First-principles data

[rVV10] C2H6Cl5SeTa [Cmc2_1, orthorhombic]: theoretical energy gap = 2.08 eV
[PET-OMAD-S (machine-learned potential)] Ir5RuMoW [Pmm2, orthorhombic]: average volume per atom = 14.2 Å³/atom